At the r2SCAN level, a silicon vacancy close to the interface between a SiO$_{2}$ overlayer and 4H-SiC(1$\bar{1}$00) (at a depth of 3.7 Å in the 4H-SiC from interface 1, site bound to 4 C) (remark: one site in one model; a metastable level in HSE06; the defect moves or rebonds away from this site; the same calculation in HSE06 missed its lab check) shows a trap energy E$_{T}$ − E$_{V}$ for the +1/-1 transition, with E$_{V}$ of 4H-SiC of 1.37 eV.